Computed values

quartz-type GeO2, Mg_{Ge} center, charge +2, spin 2, about C1 symmetry, nucleus: Ge with 4 O at 1.74 to 1.80 Å, 1.8 Å from the atom with the most spin; HSE06 (remark: a lower, rearranged state exists; the ground state is unsure); germanium-73 quadrupole coupling constant (QCC) -15.3 MHz; asymmetry parameter of the electric-field-gradient (EFG) tensor 0.76; Voronoi atomic spin population ρ -0.007 electrons; integrated s spin density inside the atomic PAW sphere -0.007 electrons; local p-channel spin population (PAW-sphere projection) -0.013 electrons; d-orbital spin population in the atom's PAW sphere 0.008 electrons